Simulation summary

Calculations on Ni2Y2SiTe [R3m] (on the lattice of Y2Pt2SiTe) with DFT-LDA yield a calculated min. direct gap of 0.462 eV.

With r2SCAN meta-GGA, we obtain for KCrSe2 [R-3m] a largest local magnetic moment (spin contribution) of 3.212 Bohr magnetons.